Simulation summary

At the M08-HX level, GaAl2NP2 (Cm) shows a theoretical minimum direct energy gap of 3.297 eV. According to AK13, the barium bismuth oxide Ba3Bi2O8 (R-3m) has an average high-frequency dielectric constant of 3.731 and a long-wavelength refractive index n_∞ averaged over polarisation directions of 1.932. According to rev-vdW-DF2, BaNi3Zn2 (P6/mmm) has a DOS within ~0.2 eV of E_F of 0.427 states/eV per atom. At the r²SCAN level, ordered AlP0.75Sb0.25 (Amm2) (remark: without LO-TO splitting) shows a highest phonon wavenumber at q = 0 (without LO–TO splitting) of 433 cm-1.